First-principles data

diamond-cubic germanium (No. 227), B_Ge–F_i, at the measured lattice, charge 0, Cs symmetry, atom: the defect's F, with 1 B and 1 Ge as neighbours | DFT (r2SCAN) | ωE (stiffest axis, all other atoms clamped) 501 cm-1 | second-highest vibrational wavenumber from the single-atom partial Hessian (all other atoms frozen) 146 cm-1 | Einstein wavenumber along the softest principal axis (all other atoms fixed) 117 cm-1
(2×2)-O/Ru(0001) (0.25 ML, hcp hollow), C atom (bonded to 2 H, N and C; C-N 1.49 Å, C-C 1.52 Å; one of 2 alike) of intact adsorbed SiH2(NEt2)2, coverage 0.57 per nm² | r2SCAN+rVV10 (remark: partly dissociated, with a bond stretched by over 18%; at best metastable, as a reacted form is lower; a bond of the surface opens) | min. C-H bond distance 1.09 angstrom | largest bonded C–H distance 1.10 angstrom | vertical position with respect to the top non-H surface atom prior to adsorption 2.3 angstrom
a-Ga-Zn-O (cation ratio Ga:Zn = 5:1), Ga atom (bonded to 4 O; 2.87 Å from the defect) at an O vacancy (charge +2; the missing O was bonded to 3 Ga; nearest metals Ga at 1.9 Å, Ga at 2.8 Å, Ga at 2.9 Å, Ga at 3.1 Å and Ga at 3.6 Å) | HSE06 on r2SCAN geometries (remark: such values missed their lab check; a learned potential made the glass; includes a lasting rearrangement of the glass) | NQCC C_Q for Ga-71 -30.0 MHz
cubic boron arsenide (No. 216), C_As–V_B, charge 0, C3v symmetry, local vibrational mode: the 4th highest of 5, in a phonon gap | DFT (r2SCAN) (remark: another spin is lower in r2SCAN) | proportion of the vibrational mode's kinetic energy localised on the carbon of the defect 0.51 | fraction of the mode's kinetic energy on a B atom 1.62 Å from the defect's C atom (largest fraction among 3 such atoms) 0.12 | fraction of the mode's kinetic energy on a B atom 1.62 Å from the defect's C atom (2nd largest fraction among 3 such atoms) 0.12 | fraction of the mode's kinetic energy on a B atom 1.62 Å from the defect's C atom (3rd largest fraction among 3 such atoms) 0.12 | angle of the mode eigenvector to a ⟨111⟩ axis at the defect's carbon atom 1 deg
SiO2/strained-Si0.75Ge0.25(001) (in-plane lattice constant of Si), O atom (bonded to 2 Si at 1.61 to 1.67 Å with an angle of 131°; 3.1 Å from the defect's centre; 1.5 Å into the amorphous SiO2 from the interface) at a Si dangling bond (backed by two Si and one Ge, a centre of the Pb family) (charge -1; 0.7 Å into the Si0.75Ge0.25 from the interface) in a stack | hybrid DFT (HSE06) (remark: one small model of the interface; the alloy is an ordered stand-in) | net charge on O from ground-state IAO population analysis -0.92 e
hydroxylated monoclinic ZrO2(-111), with 4.5 bridging OH per nm², O atom (bonded to C; one of 5 alike) of intact adsorbed W(CO)6, coverage 0.75 per nm² | HSE06 ΔSCF on r2SCAN+rVV10 geometries (remark: its lab check passed, but had no case like this) | BE(O 1s) relative to E_vac of the surface prior to adsorption (single-line experimental calibration) 539.06 eV | O 1s core-level shift with respect to the substrate line 4.42 eV
cubic Ir (iridium) (No. 225), unsupported (111) film with a thickness of 3.11 nm, made, 14 atomic layers, with 7.8 F atoms/nm² adsorbed in an ordered layer on the top face, 300 K, current along [10-1], by projection on atomic spheres | DFT (r2SCAN) | proportion of the total ballistic conductance G_bal in the fluorine adlayer 0.6 % | ballistic conductance projected onto layer 1 from the top, normalized to the total 7.8 % | ballistic conductance projected onto layer 2 from the top, normalized to the total 6.8 % | ballistic conductance projected onto layer 3 from the top, normalized to the total 6.2 % | ballistic conductance projected onto layer 4 from the top, normalized to the total 6.8 % | ballistic conductance projected onto layer 5 from the top, normalized to the total 7.0 %
β-Si3N4(0001) with 6.0 × 10¹⁴ Cl/cm² and 6.0 × 10¹⁴ NH/cm², etch step (*N)2(*NH)SiCl + HCl(g) → (*N)(*NH)SiCl2 + *NH (HCl breaking the Si-N back bond (to *N)), 1.50 nm² cell | HSE06-D3(BJ)//r2SCAN+rVV10 with a ωB97M-V cluster correction (remark: not checked against measurements; the product is barely a minimum) | ΔE_rxn from isolated reactants to product 2.59 eV
a-In-Ga-O (cation ratio In:Ga = 1:5), O atom (bonded to 3 Ga; 2.39 Å from the defect) at interstitial H (charge +1; as a hydroxyl; nearest metals Ga at 2.4 Å, Ga at 2.5 Å, Ga at 2.6 Å, Ga at 2.8 Å and Ga at 3.1 Å) | HSE06 on r2SCAN geometries (remark: such values missed their lab check; a learned potential made the glass; includes a lasting rearrangement of the glass) | C_Q (e²qQ/h) of ¹⁷O 6.20 MHz
InGaZnO4 in a low-density amorphous state at 4.75 g/cm³, O atom (of those within 4 Å) whose 1s level changes most at an O vacancy (charge 0) | r2SCAN with half a core hole (remark: such values missed their lab check; a learned potential made the glass; some sites aren't minima in HSE06; some sites include a lasting rearrangement of the glass) | shift in the O K-edge absorption threshold from that of the same atom with no defect, average of the 5 sites with bonds to 2 indium and 1 gallium atoms -0.37 eV | shift in the O K-edge absorption threshold from that of the same atom with no defect, average of the 5 sites with bonds to 2 indium and 1 zinc atoms -0.52 eV | per-atom defect-induced shift of the O K-edge onset, averaged over the 6 O sites coordinated by 1 In, 1 Ga and 1 Zn -0.65 eV | defect-induced shift of the O K-edge XANES centroid for the same atom (mean of 32 sites) -0.11 eV | O K-edge absorption centroid shift relative to the same atom without the defect, minimum over 32 sites -0.53 eV | O K-edge absorption centroid shift relative to the same atom without the defect, maximum over 32 sites 0.46 eV
unmodified tungsten (110), ordered monolayer of the carboxylic acid C7HF5O2 (R-COOH → RCOO* + ½ H2, R = pentafluorophenyl), 2.83 molecules per nm², 1 per cell | r2SCAN+rVV10 on rev-vdW-DF2 geometries (remark: this kind of calculation missed its lab check; such changes were mostly too negative; a carboxylate has bent over, and binds through its carbon too) | work function difference (coated minus uncoated) -0.01 eV
cubic TaN (tantalum mononitride) (No. 225), freestanding NW (wire axis ∥ [110], D = 0.59 nm), 8 atoms per repeat, as Ta4N4, 300 K, current along the wire | RPBE on rescaled r2SCAN geometries (remark: not checked against measurements) | ballistic conductance at -0.2 eV relative to the Fermi level 3.16 G₀ | ballistic conductance at -0.1 eV relative to the Fermi level 2.08 G₀ | ballistic conductance at +0.1 eV relative to the Fermi level 2.00 G₀ | ballistic conductance at +0.2 eV relative to the Fermi level 2.02 G₀
cubic rocksalt (B1) ZnS with 8.33% magnesium substitution on the cation sublattice, stress-free, one quasi-random Zn44Mg4S48 cell | DFT (LDA) (remark: the same calculation in r2SCAN+rVV10 missed its lab check) | relative energy (wurtzite phase = 0) 476.9 meV per formula unit
a-Ga-Zn-O (cation ratio Ga:Zn = 1:1), O atom (bonded to 2 Ga and 1 Zn; 2.53 Å from the defect) at an O vacancy (charge 0; the missing O was bonded to 1 Ga and 3 Zn; nearest metals Zn at 1.5 Å, Zn at 1.6 Å, Zn at 1.9 Å, Ga at 1.9 Å and Zn at 3.7 Å) | DFT (r2SCAN) (remark: such values missed their lab check; a learned potential made the glass) | C_Q (e²qQ/h) of ¹⁷O -5.16 MHz | ηQ 0.73
cubic NiSi2 (nickel disilicide) (No. 225), vacancy-mediated osmium diffusion, on Ni's site, paired with a vacancy of Ni, rich limits set by the pure elements or spontaneous vacancies, ignoring other compounds | optB86b-vdW on r2SCAN geometries (remark: the same calculation in r2SCAN missed its lab check; diffusion in real samples may be far faster) | Q with thermal equilibrium vacancies (Ni-rich limit) 6.27 eV | Q with thermal equilibrium vacancies (Si-rich limit) 5.29 eV
CO2 adsorbed on a freestanding MoS2 monolayer with one S vacancy per 16 top-layer S sites, coverage 0.72 per nm², intact | HSE06-D3//r2SCAN+rVV10 (remark: not checked against measurements) | adsorption energy, negative when adsorption is favourable -0.25 eV
bond scission in Si3H8* to give SiH3SiH2* and SiH3* on Si-terminated Mo3Si(110) with a pre-existing Cl adlayer of 8.9 atoms per nm², 1.35 nm² cell | harmonic transition-state theory on RPBE//rev-vdW-DF2 (remark: the layer rearranges into a higher form than its reference, and a lower one may exist; DFT didn't follow the whole path) | log10 of the reverse reaction rate per site in s⁻¹ at unit coverages and 300 °C 4.8 | log10 of the reactive sticking coefficient at 300 °C, neglecting site blocking by the layer -43.3
tetragonal Sn (tin) (No. 141), white-tin-type structure, in shear on (110) along [001], other stresses relaxed | RPBE (remark: the same calculation in r2SCAN missed its lab check; so low a stress is rough, and there may be a later peak; in r2SCAN an instability sets in before the peak) | theoretical shear strength at the first true-stress peak 1.30 GPa
interstitial O near the interface of ZrO2/SiO2 on Si(001), 2.4 Å into the amorphous SiO2 from interface 3, the second interface of SiO2 with ZrO2, bonded to 2 Si at charge 0, bonded to 2 Si at charge -2 | hybrid DFT (HSE06) (remark: one site in one model; one charge is only metastable; the defect moves or rebonds away from this site; not converged with the cell's size; this method missed its lab check) | -1/-2 CTL with respect to the VBM of Si -1.29 eV | EC − Et (-1/-2, Si) 2.41 eV | Et − Ev (-1/-2), a-ZrO2 2.01 eV | (-1/-2) charge transition level below the CBM of amorphous ZrO2 3.05 eV | Et − Ev (-1/-2), a-SiO2 2.53 eV | (-1/-2) charge transition level below the CBM of amorphous SiO2 4.95 eV
α-cristobalite SiO2(101) surface with 4.9 NH2 groups per nm², etch step (*O)3Si(NH2) + HF(g) + HF(g) → (*O)3SiF + HF(g) + NH3(g) (HF replacing NH2, with a second HF as the proton's relay), 1.63 nm² cell | transition-state theory on HSE06-D3(BJ)//r2SCAN+rVV10 with a ωB97M-V cluster correction (remark: r2SCAN+rVV10 missed its lab check on barriers; the products lie above the transition state; the surface is metastable, as it has a lower form) | log10 of the forward rate constant (s⁻¹) at 25 °C, starting from the adsorbed reactant 2.0 | log10 of the forward rate constant (s⁻¹) at 250 °C, starting from the adsorbed reactant 6.8 | log10 of the forward rate constant (s⁻¹) at 600 °C, starting from the adsorbed reactant 9.5
cubic InP (indium(III) phosphide) (No. 216), In primary knock-on atom (PKA), bonded to 4 P, 144-atom cell at 0 K, kicked along [0.34 0.92 -1], 49° from pointing at a bonded neighbour, on a line that passes 1.0 Å from the In atom 4.0 Å ahead | r2SCAN molecular dynamics (remark: not checked against measurements; from the kinematics of one head-on collision with a free atom) | kinematic threshold energy Eth of incident H ions for any lasting lattice damage 397 eV | kinematic threshold energy Eth of incident He ions for any lasting lattice damage 105 eV | kinematic threshold energy Eth of incident B ions for any lasting lattice damage 43.6 eV | kinematic threshold energy Eth of incident F ions for any lasting lattice damage 28.1 eV | kinematic threshold energy Eth of incident Ar ions for any lasting lattice damage 17.9 eV | kinematic threshold energy Eth of incident As ions for any lasting lattice damage 14.3 eV
InAlP2 (P-4m2), Ca on Al's site | r2SCAN with HSE06 band edges + a polaron self-interaction correction (remark: may be too deep; this method missed its lab check) | (0/−1) acceptor level above the valence band 0.30 eV | (0/−1) acceptor level below the conduction band 1.97 eV
(In, F) co-substituted perovskite SrHfO3 (1 In on Hf sites and 1 F on O sites per 8 formula units), lowest arrangement found, stress-free, space group P1, pseudocubic axes a ≤ b ≤ c | DFT (LDA) (remark: the same calculation in r2SCAN+rVV10 missed its lab check) | soft-mode frequency along the a axis 195 cm-1 | soft TO mode frequency for E ∥ b 195 cm-1 | polar soft-mode frequency ωSM along c 131 cm-1 | soft-mode share of the a-axis lattice permittivity 0.08 | soft-mode fraction of the ionic dielectric tensor component ε_ion,bb 0.10 | fraction of the c-axis ionic permittivity due to the soft mode 0.13
cubic MgO (magnesia) (No. 225), Li_Mg–Ti_Mg, in its lowest form at each charge | hybrid DFT (HSE06) (remark: not checked against measurements) | relaxation volume ΔV_rel of the +1 charge state, Fermi energy at the valence band edge -0.2 Å^3 | defect relaxation volume in charge state +1 at EF = E_CBM 10.2 Å^3 | (dE_f/dε_∥)_min over orientations, (001) biaxial strain, tension positive, q = +1, EF = E_VBM -3 meV/% | largest (most positive) strain derivative of the formation energy among defect orientations, (001) biaxial tension, charge state +1, Fermi level at the valence band maximum 13 meV/% | minimum ∂E_form/∂ε over orientations, uniaxial tension along [110] with lateral relaxation, charge state +1, Fermi level at Ev -1 meV/% | maximum strain derivative of the defect formation energy over orientations, uniaxial tension along [110], charge state +1, Fermi level at the VBM 11 meV/%